formula  method  imaginary part of the film's refractive index at 193 nm  thin-film refractive index (n) at λ = 193 nm
pilsenite (Bi$_4$Te$_3$)  r²SCAN+rVV10, with independent particles  1.15  1.25